First-principles data

Within PBEsol, Na3ScF6 (P21/c) (+1% biaxial strain in the (001) plane) is found to have a strain energy of 0.422 meV atom⁻¹ and an average in-plane stress (tensile positive) of 0.914 GPa. LaYN₂ (C2/m) (sheared by +1.5% between the [010] and [001] axes) was studied in PBEsol, where its strain energy equals 1.053 meV atom⁻¹ and its σ_shear equals 1.379 GPa.